First-principles data

Q: What does PBEsol give for Li2HPS4 (P1) (-2% uniaxial strain along [100])?
A: The volume per atom is 18.0 Å³ per atom.

Q: What does MACE-MPA-0 (machine-learned potential) give for tetragonal MgFe2Pd9 (No. 139) (I4/mmm site ordering, fraction of unlike pairs = 67%)?
A: The volume per atom is 15.1 Å³ per atom.

Q: What does PET-MAD-S 1.6 (machine-learned potential) give for tetragonal Zr2Pd2InP (No. 122) ((100) in-plane biaxial strain of +2.25%)?
A: The volume per atom is 20.2 Å³ per atom.

Task: estimate the HSE06 result for triclinic Ti2TaMoC3 (No. 2) ((010) in-plane biaxial strain of +1%).
Answer: volume per atom 11.7 Å³ per atom